First-principles data

We ran HSE06 on interstitial O2 in a-InGaZnO with In:Ga:Zn = 5:1:3 (averaged over sites adjacent to voids, E_F at the CBM, relative to O2 gas) (remark: a learned potential made the glass; not checked against measurements, and a related check on crystals missed; without dispersion) and found that its formation energy (charge 0) is 1.14 eV, its formation energy (charge -1) is 0.63 eV and its formation energy (charge -2) is 0.59 eV.

We ran rev-vdW-DF2 on SiH2I/C49-TiSi2(021) (Si-terminated, a < c < b) (remark: this method missed its lab check) and found that its formation energy (against SiH4(g), HI(g) and H2(g)) is -1.76 eV.

When interstitial H2 in a-InGaZnO with In:Ga:Zn = 3:1:1 (averaged over sites adjacent to voids, E_F at the CBM, relative to H2 gas) is calculated with DD-PBE0 (remark: a learned potential made the glass; not checked against measurements), the formation energy (charge 0, where H2 stays whole) is 0.20 eV.

When H* on EtCp-precovered Ru(0001) (2.5 EtCp/nm²) (simulation cell of 1.59 nm² in the surface plane) is calculated with RPBE//rev-vdW-DF2 (remark: the same calculation in rev-vdW-DF2 missed its lab check on clean surfaces), the formation energy (against H2(g)) is -0.32 eV.